When Sc$_{3}$Hf$_{3}$Hg$_{2}$PbB$_{8}$N (P3m1, No. 156) (nonmagnetic calculation) is calculated with r²SCAN, the density ρ is 9.71 g cm⁻³, the cohesive energy is 5.87 eV atom⁻¹ and the total density of states (TDOS) at E$_{F}$ is 0.186 per eV per atom.
When YAgAsBr (P-3m1) is calculated with r²SCAN+rVV10, the density ρ is 5.76 g cm⁻³ and the cohesive energy is 4.26 eV atom⁻¹.
We ran r²SCAN on Ba$_{4}$Sr$_{5}$Mn$_{8}$TiO$_{27}$ (R3m, No. 160) and found that its density ρ is 5.48 g cm⁻³.
We ran r²SCAN on MoGaAl (Cmcm) and found that its density ρ is 7.07 g cm⁻³, its energy above the convex hull of competing phases is 27 meV per atom, its cohesive energy is 4.26 eV atom⁻¹ and its total density of states (TDOS) at E$_{F}$ is 0.23 per eV per atom.
When KLaF$_{4}$ (I4$_{1}$/amd, No. 141) is calculated with r²SCAN, the density ρ is 4.13 g cm⁻³, the energy above the convex hull of competing phases is 22 meV per atom and the cohesive energy is 5.39 eV atom⁻¹.
When Ag$_{3}$Al$_{5}$S$_{9}$ (Cc, No. 9) is calculated with r²SCAN+rVV10, the density ρ is 3.44 g cm⁻³, the energy above the convex hull of competing phases is 61 meV per atom and the cohesive energy is 4.23 eV atom⁻¹.
We ran r²SCAN on Ca$_{7}$Ti$_{6}$Al$_{5}$ (P$\bar{4}$m2, No. 115) and found that its density ρ is 2.39 g cm⁻³, its energy above the convex hull of competing phases is 55 meV per atom, its cohesive energy is 3.57 eV atom⁻¹ and its total density of states (TDOS) at E$_{F}$ is 0.69 per eV per atom.
We ran r²SCAN on Mn$_{9}$Fe$_{11}$Ge$_{12}$ (P$\bar{6}$2m, No. 189) and found that its density ρ is 7.63 g cm⁻³, its energy above the convex hull of competing phases is 48 meV per atom, its cohesive energy is 4.06 eV atom⁻¹ and its total density of states (TDOS) at E$_{F}$ is 0.48 per eV per atom.